1. Rh2O3(II)-type indium oxide: HSE06@PBE computed Eg 2.45 eV; vs experimental value: In2O3 (bixbyite): optical gap = 3.7 eV (onset of strong direct absorption, not the fundamental gap, optical absorption)
2. fluorite-type CoSi2 [Fm-3m], -4.5% biaxial strain in the (001) plane, other dimensions held: DFT-LDA mean density of states in a window of roughly ±0.2 eV centred on EF 0.300 states/eV per atom, mean Fermi velocity ⟨vF⟩ 8.109 10⁵ m/s, strain energy per atom 78.09 meV per atom, mean biaxial stress (tension positive) -25.14 GPa
3. tetragonal Zr₂PbSiO₈ [I4̄m2]: DFT (PBEsol) V/N 12.4 Å3/atom
4. NaCl-type scandium monoselenide: r2SCAN meta-GGA mean density of states in a window of roughly ±0.2 eV centred on EF 0.606 states/eV per atom, mean Fermi velocity ⟨vF⟩ 6.619 10⁵ m/s
5. monoclinic HfGe₂SiO₈ [C2]: DFT (PBE) frequency of the lowest Γ-point optical mode (negative values denote imaginary frequencies) 38.43 cm⁻¹
6. monoclinic Ga₆SbBi₅ [Cm], -1.5% uniaxial strain along [010]: DFT (PBEsol) maximum first-shell Bi–neighbour separation r_max 2.745 Å, average Poisson strain 0.413 %
7. CsGaS₂-mC16, -0.5% uniaxial strain along [010]: HSE06@PBE computed Eg 4.04 eV
8. trigonal Al₂CS [P3m1]: DFT-LDA (remark: without LO-TO splitting) highest optical phonon frequency at Γ 742 cm⁻¹